Calculated properties

r2SCAN molecular dynamics predicts that the recoil ejection of As from the surface of clean GaAs(110) surface after addition of 3.0 Cl/nm² (kick along the outward normal to the As atom, which has 2 As-Ga and 1 As-As bonds to the surface and lies 0.50 Å below the highest atom, 1.35 nm² cell at 0 K, one trajectory after a recoil of 6.337 eV) has a restoring force on As at 14.42 fs of 3.15 eV/Å, a restoring force on As at 27.38 fs of 3.80 eV/Å, a restoring force on As at 47.23 fs of 2.78 eV/Å, a restoring force on As at 73.39 fs of 0.78 eV/Å, a restoring force on As at 104.65 fs of 0.48 eV/Å and a restoring force on As at 140.37 fs of 0.27 eV/Å.
r2SCAN molecular dynamics gives the recoil ejection of As from the surface of clean (110) surface of In₀.₅Ga₀.₅As (As kicked along the outward surface normal with 7.593 eV, bonded by 2 As-Ga and 1 As-In bonds, 0.18 Å beneath the topmost atom, 1.46 nm² supercell, T = 0 K, single trajectory) a restoring force on As at 13.38 fs of 2.53 eV/Å, a restoring force on As at 24.6 fs of 3.27 eV/Å, a restoring force on As at 40.1 fs of 2.93 eV/Å, a restoring force on As at 58.76 fs of 2.40 eV/Å, a restoring force on As at 80.89 fs of 1.28 eV/Å and a restoring force on As at 106.05 fs of 0.79 eV/Å.